Calculated properties

| Crystal | Space group | Theory | Remark | Mixing energy relative to NaCaP and NaCaAs in the F4̄3m structure [meV per atom] |
|---|---|---|---|---|
| ordered NaCaAs₀.₅P₀.₅ | #115 | HSE06 hybrid DFT | doubtful: it includes the strain energy of another functional's geometry | 2.086 |
| Na4Ca4AsP3 | P-43m | optB86b-vdW | - | 1.664 |